Simulation summary

Calculations on the lanthanum gold oxide LaAu7O12 (Im-3) (in the LaCu7O12 lattice) with mBEEF yield a mean density of states in a window of roughly ±0.4 eV centred on EF of 0.218 states/eV per atom. Calculations on Cd2Zn3Se3Te2 (R3m) with PBEsol yield a computed band gap of 0.00 eV. Calculations on Mg2ScTaO6 (R3) with PBEsol yield a hole effective mass mh* harmonically averaged over directions of 2.087 mₑ, an isotropic shear modulus μ (Hill approximation) of 88.83 GPa, an isotropic Young's modulus in the Voigt–Reuss–Hill (VRH) scheme of 226.9 GPa, an elastic tensor component C11 of 301.9 GPa and an elastic tensor component C12 of 126.6 GPa. Calculations on the potassium silver platinum fluoride KAgPtF6 (P312) (biaxially strained by -1% in the (0001) plane) with OFR2 yield an average volume per atom of 17.1 Å^3/atom. With r2SCAN, we obtain for PbZn3SSe3 (Pmm2) (uniaxial strain ∥ [010]: +0.5%) an average volume per atom of 25.2 Å^3/atom. Calculations on the Pt-Mg compound Pt2Mg3 (P-3m1) with PBEsol yield an average volume per atom of 18.2 Å^3/atom. Calculations on the Ti-Pt-In compound Ti6PtIn (Pm-3) (pressurized to 1.5 GPa) with rev-vdW-DF2 yield a mean density of states in a window of roughly ±0.2 eV centred on EF of 1.200 states/eV per atom. Calculations on the calcium hafnium zirconium oxide Ca2Hf2ZrO8 (C2/m) with r2SCAN yield a conduction-band effective mass of 1.02 mₑ. With PET-MAD-S 1.6 (machine-learned potential), we obtain for the rubidium magnesium mercury fluoride Rb2MgHgF6 (Fm-3m) a longitudinal acoustic velocity (polycrystalline average) of 4.268 km/s, a transverse sound velocity vt of the polycrystalline aggregate of 2.102 km/s and a θD from elastic constants of 280.3 K. Calculations on NiCu6Zn (P4/mmm) with SCAN (remark: doubtful: it includes the strain energy of another functional's geometry) yield an enthalpy of formation of -0.02 eV/atom. Calculations on NaAlGeSe4 (I-4) (in the AgAlGeSe4 lattice) with HSEsol yield a computed smallest valence-to-conduction band gap at the same k-point of 3.057 eV. With r2SCAN+rVV10, we obtain for the Fe-Pb compound Fe5Pb (P4/mmm) a mean density of states in a window of roughly ±0.2 eV centred on EF of 0.756 states/eV per atom, a DOS spin polarization near EF of -58.25 % and a maximum site-projected spin moment of 2.932 μB.